## (10$\bar{1}$4) MnCl$_{2}$ surface, top Mn atom (originally bonded to 5 Cl) carrying 2 OiPr (the surface has 2 Cl fewer), surface unit cell of 1.58 nm²
r2SCAN+rVV10 results
Bader charge of the Mn atom: 1.46 e
total Bader charge of the ligands: -1.40 e
outward displacement of the Mn atom: 0.01 Å
length of the Mn atom's shortest bond to the surface: 2.42 Å
number of the Mn atom's remaining bonds to the surface: 2